Simulation summary

- FePS [P2_1/c], chlorine substituting for sulfur: r2SCAN with HSE06 band edges no. of unpaired e⁻ (charge +1) 0.00, no. of unpaired e⁻ (charge 0) 1
- HgBeSe2 [Pna21], Li on Be's site: r2SCAN with HSE06 band edges (remark: further charges may be stable) no. of unpaired e⁻ (charge 0) 1, no. of unpaired e⁻ (charge -1) 0.00
- CaGe4O9 [C2], oxygen self-interstitial: r2SCAN with HSE06 band edges no. of unpaired e⁻ (charge +2) 0.00, no. of unpaired e⁻ (charge +1) 1, no. of unpaired e⁻ (charge 0) 0.00, no. of unpaired e⁻ (charge -2) 0.00
- Hf2ON2 [P1], oxygen monovacancy, site 1a at 0.56 0.03 0.78: r2SCAN with HSE06 band edges (remark: further charges may be stable) no. of unpaired e⁻ (charge +2) 0.00, no. of unpaired e⁻ (charge +1) 1, no. of unpaired e⁻ (charge 0) 0.00
- ordered ZnGeAs1.5P0.5 [C2], antimony substituting for germanium: r2SCAN with HSE06 band edges no. of unpaired e⁻ (charge +1) 0.00, no. of unpaired e⁻ (charge 0) 1
- Aurivillius-phase Bi2W2O9 [Pbcn], oxygen self-interstitial: r2SCAN with HSE06 band edges (remark: further charges may be stable) no. of unpaired e⁻ (charge +2) 0.00, no. of unpaired e⁻ (charge +1) 1, no. of unpaired e⁻ (charge 0) 0.00, no. of unpaired e⁻ (charge -2) 0.00
- Rb2TbYO4 [P-3m1], rubidium monovacancy: r2SCAN with HSE06 band edges (remark: further charges may be stable) no. of unpaired e⁻ (charge 0) 1, no. of unpaired e⁻ (charge -1) 0.00
- AgZn3InS5 [P1], silver-on-zinc antisite defect, site 1a at 0.5 0.34 0.01: r2SCAN with HSE06 band edges (remark: further charges may be stable) no. of unpaired e⁻ (charge 0) 1, no. of unpaired e⁻ (charge -1) 0.00
- pyrochlore Sc2Si2O7, silicon-on-scandium antisite defect: r2SCAN with HSE06 band edges no. of unpaired e⁻ (charge +1) 0.00, no. of unpaired e⁻ (charge 0) 1, no. of unpaired e⁻ (charge -1) 0.00
- Zn2VN3 [Cmc2_1], vanadium self-interstitial: r2SCAN with HSE06 band edges (remark: further charges may be stable) no. of unpaired e⁻ (charge +4) 1, no. of unpaired e⁻ (charge +3) 2, no. of unpaired e⁻ (charge +2) 3
- BaAl4S7 [Pmn2_1], sulfur-on-aluminum antisite defect, site 4b at 0.25 0.18 0.42: r2SCAN with HSE06 band edges (remark: further charges may be stable) no. of unpaired e⁻ (charge +3) 0.00, no. of unpaired e⁻ (charge +2) 1, no. of unpaired e⁻ (charge +1) 0.00, no. of unpaired e⁻ (charge 0) 1, no. of unpaired e⁻ (charge -1) 0.00, no. of unpaired e⁻ (charge -3) 0.00
- HgCdTe2 [Pmn21], Mn on Cd's site: r2SCAN+rVV10 with HSE06 band edges no. of unpaired e⁻ (charge 0) 5
- Hf3O3N2 [Cm], nitrogen-on-oxygen antisite defect, site 2a at 0.17 0 0.87: r2SCAN with HSE06 band edges (remark: further charges may be stable) no. of unpaired e⁻ (charge 0) 1, no. of unpaired e⁻ (charge -1) 0.00
- Al6C3N2 [R-3m], cobalt substituting for aluminum, site 6c at 0 0 0.31: r2SCAN with HSE06 band edges (remark: further charges may be stable) no. of unpaired e⁻ (charge -2) 2
- Y4Ti3GeO14 [R-3m], titanium monovacancy: r2SCAN with HSE06 band edges no. of unpaired e⁻ (charge +4) 0.00, no. of unpaired e⁻ (charge +3) 1, no. of unpaired e⁻ (charge +2) 0.00, no. of unpaired e⁻ (charge +1) 1, no. of unpaired e⁻ (charge 0) 0.00, no. of unpaired e⁻ (charge -4) 0.00
- spinel Y2ZnSe4, zinc-on-yttrium antisite defect: r2SCAN+rVV10 with HSE06 band edges no. of unpaired e⁻ (charge +1) 0.00, no. of unpaired e⁻ (charge 0) 1, no. of unpaired e⁻ (charge -1) 0.00
- arsenopyrite-type RuSbTe [P2_1/c], ruthenium monovacancy: r2SCAN with HSE06 band edges (remark: further charges may be stable) no. of unpaired e⁻ (charge +1) 1, no. of unpaired e⁻ (charge -1) 1
- AgZn2AlTe4 [I-42m], tellurium monovacancy: r2SCAN+rVV10 with HSE06 band edges no. of unpaired e⁻ (charge +2) 0.00, no. of unpaired e⁻ (charge 0) 0.00, no. of unpaired e⁻ (charge -1) 1, no. of unpaired e⁻ (charge -2) 0.00
- SiSe2 [P21/c], Si on Se's site, site 4e at 0.49 0.19 0.73: r2SCAN+rVV10 with HSE06 band edges no. of unpaired e⁻ (charge +2) 0.00, no. of unpaired e⁻ (charge +1) 1, no. of unpaired e⁻ (charge 0) 0.00, no. of unpaired e⁻ (charge -1) 1, no. of unpaired e⁻ (charge -2) 0.00
- MgGeO3 ilmenite, germanium self-interstitial: r2SCAN with HSE06 band edges (remark: further charges may be stable) no. of unpaired e⁻ (charge +4) 0.00, no. of unpaired e⁻ (charge +1) 1, no. of unpaired e⁻ (charge 0) 0.00
- Mg6ZrO8 [Fm-3m], oxygen monovacancy, site 24e at 0.24 0 0: r2SCAN with HSE06 band edges (remark: The perfect crystal gains by a distortion that a defect or a carrier set off in another calculation, so it is probably unstable at 0 K, and these numbers are for the undistorted form) no. of unpaired e⁻ (charge +2) 0.00, no. of unpaired e⁻ (charge +1) 1, no. of unpaired e⁻ (charge 0) 0.00, no. of unpaired e⁻ (charge -1) 1
- α-Bi2Ti4O11, oxygen self-interstitial: r2SCAN with HSE06 band edges no. of unpaired e⁻ (charge +4) 0.00, no. of unpaired e⁻ (charge +3) 1, no. of unpaired e⁻ (charge +2) 0.00, no. of unpaired e⁻ (charge 0) 0.00, no. of unpaired e⁻ (charge -2) 0.00
- InAlTe3 [Cc], tellurium monovacancy, site 4a at 0.39 0.43 0.65: r2SCAN+rVV10 with HSE06 band edges (remark: further charges may be stable) no. of unpaired e⁻ (charge 0) 0.00, no. of unpaired e⁻ (charge -1) 1
- Sr2MgMoO6 [I4/m], Mo vacancy: r2SCAN with HSE06 band edges (remark: further charges may be stable) no. of unpaired e⁻ (charge +4) 2, no. of unpaired e⁻ (charge +3) 1, no. of unpaired e⁻ (charge +2) 0.00, no. of unpaired e⁻ (charge -2) 0.00, no. of unpaired e⁻ (charge -6) 0.00